When interstitial K in amorphous ZnSnO3 (in charge state +1, mean value across supercells) is calculated with r²SCAN (remark: not checked against measurements; a learned potential made the glass), the activation barrier for moving 10 Å from the ground-state site is 2.59 eV.

We ran ωB97X-D3(BJ) on the gas-phase oxidative addition Ir(EtCp)(CO) + SiH2Cl2 → Ir(SiH2Cl)(EtCp)Cl(CO) and found that its net atomic charge of Ir in the product from Hirshfeld population analysis is 0.12 e.

When gaseous NiCl2(tmeda) (name: dichloro(tetramethylethylenediamine)nickel) is calculated with binary-encounter-Bethe (BEB) theory on Hartree-Fock orbitals with an ωB97M-V threshold (remark: not checked against measurements), the total electron impact ionisation cross-section at 70 eV is 27.7 Å², the total electron impact ionisation cross-section at 100 eV is 27.4 Å², the total electron impact ionisation cross-section at 200 eV is 22.4 Å², the total electron impact ionisation cross-section at 500 eV is 13.5 Å² and the total electron impact ionisation cross-section at 1000 eV is 8.30 Å².

When the reaction of NbCl5 with CH3CH2OH to form Nb(CH3CH2O)Cl4 and HCl in the gas phase is calculated with ωB97X-D3(BJ), the reacting Nb-Cl bond length in reactant 1 is 2.30 angstrom, the MBO(Nb–Cl) for the reacting bond in the first reactant is 1.13, the Nb partial charge in the first reactant (Hirshfeld scheme) is 0.74 e, the reacting H-O bond distance in reactant 2 is 0.96 angstrom and the H–O Mayer bond order in the second reactant (reacting bond) is 0.98.

We ran rev-vdW-DF2 on an ordered monolayer of the carboxylic acid C13H26O2 (R-COOH → RCOO* + ½ H2, R = dodecyl) on bare Ni(111) (3.85 molecules per nm², 1 per cell) (remark: not checked against measurements) and found that its energy of reaction per attached molecule starting from the unfunctionalised substrate and the gas (negative if downhill) is -1.80 eV, its monolayer formation energy per unit area from the uncoated surface and the gas (negative if favourable) is -6.9 eV/nm² and its WF of the uncoated surface is 5.37 eV.

We ran ωB97M-V//r2SCAN+rVV10 on the reaction Ga(CH3)3(g) + H* → Ga(CH3)2* + CH4(g) (exchange with a surface group; the two bonds swap partners) at a surface Sn atom next to Ge on hydrogen-covered germanium (001) 2×1 surface (lateral cell area of 2.56 nm²) (remark: not checked against measurements) and found that its adsorption energy of the reactant before it reacts (negative values mean binding) is -0.56 eV, its energy of reaction between isolated reactants and isolated products is -1.20 eV, its product-complex energy relative to the separated reactants (products adsorbed, not yet desorbed) is -1.36 eV and its desorption energy of the gas-phase product is 0.16 eV.

We ran PBE0-D3(BJ)/SMD//B3LYP-D4 on the aqueous oxidation of the Si-Si bond of SiH(OH)-SiH2 in the ring SiH(OH)(SiH2)3 (a cluster model of amorphous silicon) by H2O2 (3 more waters included explicitly, 1 mol dm⁻³ etchant, oxidation proceeds stepwise) (remark: this method missed its lab check) and found that its Gibbs free energy of association of the separated reactants into the reactant complex at 25 °C is 21.8 kJ mol⁻¹, its ΔG(separated reactants → intermediate adduct) at 25 °C is 56.7 kJ mol⁻¹, its G(TS2) − G(separated reactants) at 25 °C (TS2: Si–O formation, Si–Si and O–O cleavage, 4 H transfers) is 65.7 kJ mol⁻¹ and its Gibbs free energy of the product complex relative to the separated reactants at 25 °C is -516.4 kJ mol⁻¹.

We ran r²SCAN on N on O's site near the interface of amorphous HfO2 on amorphous InGa3Zn2O8 (5.5 Å into the amorphous HfO2 from interface 1, at a site bonded to 4 Hf) (remark: one site in one model; a metastable level in HSE06; includes a wider rearrangement of the stack; not converged with the cell's size; the same calculation in HSE06 missed its lab check) and found that its trap energy E_T − E_V for the +4/+3 transition, with respect to the a-InGa3Zn2O8 valence band is 1.56 eV.

We ran r²SCAN on an N dangling bond (backed by two Si) with added F near the interface of Si3N4 on the polar faces of GaN (1.8 Å into the amorphous Si3N4 from interface 2, the N face, (000-1), of GaN against Si3N4) (remark: one site in one model; the site was built around H, so may be tight; a lower structure may be missing; the passivant doesn't stay bonded at the defect; the defect moves or rebonds away from this site; not checked against measurements) and found that its ΔE_rxn for passivation at E_F = (E_C + E_V)/2 of GaN (molecular F2 reservoir, negative = exothermic) is -2.64 eV and its ΔE_pass for HF → 1/2 H2 passivation (exothermic < 0), E_F at midgap of GaN is 0.18 eV.

When a C atom (bonded to H and 2 C, and to W of the surface; one of 2 alike) of intact adsorbed PhSH on pristine tungsten (110) substrate (θ = 0.88 nm⁻²) is calculated with r2SCAN ΔSCF on r2SCAN+rVV10 geometries (remark: not checked against measurements; at best metastable, as a reacted form is lower), the core-level C 1s binding-energy shift (relative to C bonded to H and 2 C in gaseous PhSH, C-C 1.39 Å, the higher in binding energy of 2 such, after adding the adsorbate-free surface's work function) is -1.53 eV, the initial-state part of the C 1s shift (relative to C bonded to H and 2 C in gaseous PhSH, C-C 1.39 Å, the higher in binding energy of 2 such, after adding the adsorbate-free surface's work function) is 1.23 eV and the final-state (screening) part of the C 1s shift (relative to C bonded to H and 2 C in gaseous PhSH, C-C 1.39 Å, the higher in binding energy of 2 such, after adding the adsorbate-free surface's work function) is -2.76 eV.

When InAlP2 (P-4m2) with S on 6.25% of the P sites (1.4×10²¹ cm⁻³) (ordered alloy, periodic array of neutral dopants, at the undoped r2SCAN lattice, no spin-orbit coupling) is calculated with r²SCAN (remark: not checked against measurements), the E_c(0.21 of Γ→Z) − E_CBM in the undoped host is 0.133 eV, the change on doping in the energy of the conduction valley at 0.21 of the way from Γ to Z relative to the band edge is -0.031 eV, the energy of the conduction valley at R relative to the band edge in the undoped host is 0.264 eV and the change on doping in the energy of the conduction valley at R relative to the band edge is -0.074 eV.

We ran r2SCAN on geometries relaxed in each spin on gaseous Co(C10H16)(C5Me5) (C10H16 has SMILES CC1=C(C)C(C)C(C)=C1C) (from the crystal with space group Pbca, 8 formula units per primitive cell, hypothetical packing copied from the Rh analogue) and found that its relative energy of the S = 1 state with respect to the S = 0 state is 100 kJ mol⁻¹.

We ran r²SCAN on wurtzite-type Al0.75Sc0.25N containing O at 6.25% of anion sites and charge-balancing cation vacancies at 2.08% of cation sites (uniform switching path through layered-hexagonal, (0001) film, ε_biax = +1%, one quasirandom Al35Sc12N45O3 cell) (remark: the same calculation in r2SCAN+rVV10 missed its lab check; real films switch at far lower fields) and found that its intrinsic switching field from the maximum slope of the energy path, forward is 24.6 MV/cm and its E_c,int from the path's maximum slope, backward direction is 22.8 MV/cm.

We ran LAK on r2SCAN geometries on an O atom (bonded to 2 In and 2 Ga; to 1 In, 2 Ga and 1 Zn without the defect; 3.00 Å from the defect) at an O vacancy (charge 0; the missing O was bonded to 1 In and 2 Ga; nearest metals In at 1.2 Å, Ga at 1.6 Å, Ga at 3.2 Å, Ga at 3.3 Å and Ga at 3.4 Å) in amorphous In-Ga-Zn-O (In:Ga:Zn = 1:4:1) (remark: such values missed their lab check; a learned potential made the glass; includes a lasting rearrangement of the glass) and found that its ¹⁷O quadrupole coupling constant (C_Q) is -4.48 MHz.

We ran r²SCAN on an O atom (bonded to 3 In and 1 Ga; 2.88 Å from the defect) at interstitial H (charge -1; as a hydroxyl; nearest metals In at 2.4 Å, Ga at 2.6 Å, In at 2.6 Å, In at 2.7 Å and In at 2.8 Å) in indium gallium oxide (amorphous, 3 In per 1 Ga) (remark: such values missed their lab check; a learned potential made the glass; it may ionize in a larger cell; metals trap two of the electrons, and in HSE06 such forms are almost never as stable as charge +1) and found that its ¹⁷O quadrupole coupling constant (C_Q) is -2.66 MHz and its asymmetry parameter of the nuclear quadrupole interaction is 0.18.

When Ni diffusion by exchange with a vacancy in Ta2AlC in P63/mmc (substituting for Al, as a complex with a vacant Al site) is calculated with r²SCAN (remark: this method missed its lab check; a lower path may be missing), the E_a for diffusion at constant c_v is 0.82 eV.